Simulation summary

HSE06 hybrid DFT gives TiPd3Zn2(110) (P4/mmm) (8.1 Å film) a magnetic moment per atom of 0.22 μB/atom.